First-principles data

crystal	functional	tantalum-carbon distance in the activated complex (bond being broken) [angstrom]	ν_imag of the transition state (magnitude, slab frozen) [cm-1]	net atomic Bader charges summed over the adsorbate in the transition state [e]	ΔZPE‡ (forward) [eV]
the reaction Ta(CH3)3* → Ta(CH3)2* + CH3* on N-terminated ε-TaN(10-11)	rev-vdW-DF2	3.00	57	0.19	0.01